When V_O containing one H in a-In2O3 (mean across sites) is calculated with HISS + transition-state theory with r²SCAN prefactors (remark: a learned potential made the glass; not checked against measurements; in r2SCAN it would probably ionise first at some sites), the log10(k/s⁻¹) for the lowest-barrier M–H → hydroxyl conversion at 100 °C, q = +1 is -5.3, the log10(k/s⁻¹) for the lowest-barrier M–H → hydroxyl conversion at 250 °C, q = +1 is -0.1 and the log10(k/s⁻¹) for the lowest-barrier M–H → hydroxyl conversion at 400 °C, q = +1 is 2.9.